Calculated properties

| Crystal | Symmetry | Case | Theory | Remark | Result |
|---|---|---|---|---|---|
| baddeleyite (zirconium dioxide) | - | Mg_Zr–Ta_Zr pair | HSE06 hybrid DFT | the host may rearrange around Mg_Zr–Ta_Zr(+1) | binding energy of the complex for (Mg_Zr-Ta_Zr)^{1+} from Mg_Zr^{0} + Ta_Zr^{1+} (energy cost of separating the pair) 0.13 eV |
| diamond cubic Si | Fd-3m | C on Si's site next to interstitial Cl | HSE06 hybrid DFT | the host may rearrange around C_Si–Cl_i(0) | binding energy of the complex for neutral pair from neutral constituents (energy cost of separating the pair) 0.53 eV |
| alpha-quartz silica | P3_221 | B_Si–B_Si pair | r2SCAN meta-GGA | the host may rearrange around B_Si–B_Si(0) | binding energy of the complex for (B_Si-B_Si)^{0} from B_Si^{0} + B_Si^{0} (energy cost of separating the pair) 1.63 eV |
| beta-gallium(III) oxide | - | Li_Ga–Sn_Ga pair | HSE06 hybrid DFT | - | binding energy of the complex for (Li_Ga-Sn_Ga)^{2+} from Li_Ga^{1+} + Sn_Ga^{1+} (energy cost of separating the pair) -0.06 eV; binding energy of the complex for (Li_Ga-Sn_Ga)^{1+} from Li_Ga^{0} + Sn_Ga^{1+} (energy cost of separating the pair) 0.20 eV; binding energy of the complex for (Li_Ga-Sn_Ga)^{0} from Li_Ga^{1-} + Sn_Ga^{1+} (energy cost of separating the pair) 0.54 eV; binding energy of the complex for (Li_Ga-Sn_Ga)^{1-} from Li_Ga^{2-} + Sn_Ga^{1+} (energy cost of separating the pair) 0.97 eV |
| wurtzite GaN | P63mc | In on Ga's site next to P on N's site | HSE06 hybrid DFT | - | binding energy of the complex for Fermi energy at the valence band edge (energy cost of separating the pair) -0.07 eV; binding energy of the complex for Fermi energy at mid-gap (energy cost of separating the pair) -0.23 eV; binding energy of the complex for Fermi energy at the conduction band edge (energy cost of separating the pair) -0.23 eV; binding energy of the complex for neutral pair from neutral constituents (energy cost of separating the pair) -0.23 eV |
| 2H-tungsten disulfide | P6_3/mmc | C_S–O_S pair | HSE06 hybrid DFT | C_S–O_S(-1) has its parts in two layers | binding energy of the complex for Fermi energy at mid-gap (energy cost of separating the pair) -0.03 eV |
| beta-silicon nitride | - | C_N–O_i pair | PBE0 | - | binding energy of the complex for (C_N-O_i)^{2+} from C_N^{1+} + O_i^{1+} (energy cost of separating the pair) 2.60 eV; binding energy of the complex for (C_N-O_i)^{1+} from C_N^{1+} + O_i^{0} (energy cost of separating the pair) 2.07 eV; binding energy of the complex for (C_N-O_i)^{0} from C_N^{0} + O_i^{0} (energy cost of separating the pair) 1.90 eV; binding energy of the complex for (C_N-O_i)^{1-} from C_N^{1-} + O_i^{0} (energy cost of separating the pair) 2.53 eV |
| 4H-silicon carbide | - | Ga_Si–P_Si pair | HSE06 hybrid DFT | - | binding energy of the complex for Fermi energy at the valence band edge (energy cost of separating the pair) 0.29 eV; binding energy of the complex for Fermi energy at mid-gap (energy cost of separating the pair) 0.51 eV; binding energy of the complex for Fermi energy at the conduction band edge (energy cost of separating the pair) 0.51 eV; binding energy of the complex for neutral pair from neutral constituents (energy cost of separating the pair) 3.43 eV |
| cuprite copper(I) oxide | - | Mg_Cu–Na_Cu pair | HSE06 hybrid DFT | - | binding energy of the complex for Fermi energy at the valence band edge (energy cost of separating the pair) 0.61 eV; binding energy of the complex for Fermi energy at mid-gap (energy cost of separating the pair) 0.61 eV |
| tetragonal rutile tin dioxide | - | V_O–V_O pair | r2SCAN meta-GGA | v_O–v_O(+4) may not be converged | binding energy of the complex for (V_O-V_O)^{4+} from V_O^{2+} + V_O^{2+} (energy cost of separating the pair) -0.91 eV |
| baddeleyite-type hafnia | - | V_Hf–Li_i pair | HSE06 hybrid DFT | the atom fills the vacancy; v_Hf(-4) may not be converged | binding energy of the complex for Fermi energy at mid-gap (energy cost of separating the pair) 3.91 eV |
| cubic diamond (carbon) | - | S_C–V_C pair | r2SCAN meta-GGA | - | binding energy of the complex for (S_C-V_C)^{0} from S_C^{1+} + V_C^{1-} (energy cost of separating the pair) 9.15 eV; binding energy of the complex for (S_C-V_C)^{1-} from S_C^{0} + V_C^{1-} (energy cost of separating the pair) 9.40 eV; binding energy of the complex for (S_C-V_C)^{2-} from S_C^{0} + V_C^{2-} (energy cost of separating the pair) 9.61 eV |
| alpha-quartz germania | - | P_Ge–V_Ge pair | PBE0 | P_Ge–v_Ge can rearrange into a lower defect; v_Ge can rearrange into a lower defect | binding energy of the complex for (P_Ge-V_Ge)^{1-} from P_Ge^{1+} + V_Ge^{2-} (energy cost of separating the pair) 2.08 eV |
| IGZO | P2/m | Sn_In–W_In pair, an ordered alloy | PBE0 | - | binding energy of the complex for (Sn_In-W_In)^{3+} from Sn_In^{1+} + W_In^{2+} (energy cost of separating the pair) -0.69 eV; binding energy of the complex for (Sn_In-W_In)^{2+} from Sn_In^{1+} + W_In^{1+} (energy cost of separating the pair) -0.37 eV |
| gallium antimonide | - | Te_Sb–V_Ga pair | r2SCAN meta-GGA | - | binding energy of the complex for (Te_Sb-V_Ga)^{2-} from Te_Sb^{1+} + V_Ga^{3-} (energy cost of separating the pair) 1.06 eV |
| fluorite calcium fluoride | - | La_Ca–O_F pair | r2SCAN meta-GGA | the host may rearrange around La_Ca–O_F(-2); the host may rearrange around La_Ca(-1) | binding energy of the complex for (La_Ca-O_F)^{2-} from La_Ca^{1-} + O_F^{1-} (energy cost of separating the pair) 0.08 eV |